First-principles data

1. Ba4N2HCl (space group R-3m, #166): r²SCAN with spin–orbit coupling magnitude of the valence-band spin splitting 0.00 meV, valence-band spin-splitting coefficient α 0.00 eV Å, energy separation of the spin-split conduction bands 0.00 meV, spin-splitting parameter α of the conduction band 0.00 eV Å
2. CuCoSiS4 (space group Imma, #74): r²SCAN with spin–orbit coupling magnitude of the valence-band spin splitting 0.00 meV, valence-band spin-splitting coefficient α 0.00 eV Å, energy separation of the spin-split conduction bands 0.00 meV, spin-splitting parameter α of the conduction band 0.00 eV Å
3. Ag2Sc2SnS6 (space group C2/m): r²SCAN with spin–orbit coupling magnitude of the valence-band spin splitting 0.00 meV, valence-band spin-splitting coefficient α 0.00 eV Å, energy separation of the spin-split conduction bands 0.00 meV, spin-splitting parameter α of the conduction band 0.00 eV Å
4. NaBeBO3 (space group P-1): r²SCAN with spin–orbit coupling magnitude of the valence-band spin splitting 0.00 meV, valence-band spin-splitting coefficient α 0.00 eV Å, energy separation of the spin-split conduction bands 0.00 meV, spin-splitting parameter α of the conduction band 0.00 eV Å